Simulation summary

When Nb10O3Se [Amm2, orthorhombic] is calculated with HSE06+D3(BJ), the formation enthalpy is -0.85 eV/atom.
We ran SOGGA on CoMnZn2 [I4/mmm, tetragonal] (remark: doubtful: it includes the strain energy of another functional's geometry) and found that its formation enthalpy is -0.02 eV/atom.
We ran GGA-PBEsol on O4SeSr [P21/c, monoclinic] and found that its formation enthalpy is -1.77 eV/atom. Measurements on O4SeSr (P21/c) find a formation enthalpy of -1143 kJ/mol, or -1.974 eV/atom (298 K).
We ran HSE on Ba2SnZn [Fm-3m, cubic] (remark: doubtful: it includes the strain energy of another functional's geometry) and found that its formation enthalpy is -0.49 eV/atom.
We ran optPBE-vdW on Ag6Mg8Sn [R-3, rhombohedral] (remark: doubtful: it includes the strain energy of another functional's geometry) and found that its formation enthalpy is -0.14 eV/atom.
When Fe2MnNi2Pd [P4/mmm, tetragonal] is calculated with HSE (remark: doubtful: it includes the strain energy of another functional's geometry), the formation enthalpy is -0.26 eV/atom.
We ran r²SCAN on CoMg [Fd-3m, cubic] (remark: doubtful) and found that its formation enthalpy is 0.03 eV/atom.
When FeMgPtRh [F-43m, cubic] is calculated with GGA-PBEsol, the formation enthalpy is -0.32 eV/atom.
We ran optB86b-vdW on Hf5In4Nb3 [Cm, monoclinic] (remark: doubtful: it includes the strain energy of another functional's geometry) and found that its formation enthalpy is -0.09 eV/atom.
We ran PET-MAD-S 1.6 (machine-learned potential) on BrSbSr2 [I41/amd, tetragonal] and found that its formation enthalpy is -1.79 eV/atom.
When Ge4Se3Te [Pm-3m, cubic] is calculated with rev-vdW-DF2, the formation enthalpy is -0.18 eV/atom.
When GeSc5Te4 [I4/m, tetragonal] is calculated with PET-OMat-S (machine-learned potential), the formation enthalpy is -1.10 eV/atom.